Crystal & Symmetry & System & Method & Net spin on the atom (in its Voronoi cell) [electrons] \\
\hline
diamond cubic silicon & Fd-3m, cubic & platinum–carbon complex (Pt(Si)–C(i)), charge +1, spin 1/2, about Cs symmetry, nucleus: Si with 1 C at 1.84 Å, 3 Si at 2.33 to 2.44 Å and 1 Pt at 2.68 Å, 1.84 Å from the atom with the most spin & PBEsol on HSE06 geometries & 0.017 \\